Calculated properties

With ωB97X-D3(BJ), we obtain for gaseous SbCl2(NEt2) (name: dichloro(diethylamido)antimony) an energy of zero-point vibrations of 3.872 eV.